DFT results

When orthorhombic FeNbP (Pnma, No. 62) is calculated with GGA-PBE, the net magnetic moment μ is 0.0 μ_B/atom.
We ran GGA-PBE on orthorhombic NiCo2MnC2 (C222, No. 21) and found that its net magnetic moment μ is 0.3 μ_B/atom.
When cubic BiFeSrBaO6 (F-43m, No. 216) is calculated with HSE06 (remark: not the ground state), the net magnetic moment μ is 0.3 μ_B/atom.
When orthorhombic Pt2Fe9Ge (Cmmm, No. 65) (under uniaxial strain of -1% in the [100] direction) is calculated with GGA-PBE, the net magnetic moment μ is 1.9 μ_B/atom.